{"formula": "decomposition of surface-bound HCOOH to surface-bound HCOO and H on Ru(10-15) with 8.9 coadsorbed O atoms per nm²", "case": "1.35 nm² cell", "xc": "RPBE//rev-vdW-DF2", "remark": "the layer rearranges into a higher form than its reference, and a lower one may exist; the search may have missed a lower arrangement of the layer; any barrier to entering the layer is left out", "ETS − E(gas-phase reactant) [eV]": 0.78}
{"formula": "the reaction CH3OH* → CH3O* + H* on Rh(211) precovered with 1.7 (MeCp) per nm²", "case": "1.78 nm² cell", "xc": "r²SCAN+rVV10//rev-vdW-DF2", "remark": "the same calculation in rev-vdW-DF2 missed its lab check on clean surfaces' barriers; the layer has a lower arrangement that the search missed; any barrier to entering the layer is left out; the slab's lower magnetic state isn't used", "ETS − E(gas-phase reactant) [eV]": -0.36}
{"formula": "the reaction Ir(MeCp)(chd)* → Ir(chd)* + (MeCp)* on Ir(211) precovered with 7.7 CO per nm²", "case": "1.82 nm² cell, chd: 1,3-cyclohexadiene", "xc": "rev-vdW-DF2", "remark": "this method missed its lab check on clean surfaces' barriers; any barrier to entering the layer is left out", "ETS − E(gas-phase reactant) [eV]": -1.57}
{"formula": "decomposition of surface-bound HCOOH to surface-bound HCOO and H on Mo(321) with 7.2 coadsorbed Cl atoms per nm²", "case": "1.11 nm² cell", "xc": "optB88-vdW//rev-vdW-DF2", "remark": "the same calculation in rev-vdW-DF2 missed its lab check on clean surfaces' barriers; any barrier to entering the layer is left out", "ETS − E(gas-phase reactant) [eV]": -0.71}